Calculated properties

Ti$_2$CN (space group C2/m) (-3% uniaxial strain along [100]) was studied in r²SCAN, where its lattice parameter a equals 9.744 Å, its cell parameter along the b axis equals 3.049 Å, its unit-cell edge length c equals 5.279 Å, its crystal density equals 5.232 g/cm3, its average nearest-neighbor distance equals 2.116 Å and its d$_{min}$(C–first shell) equals 2.113 Å.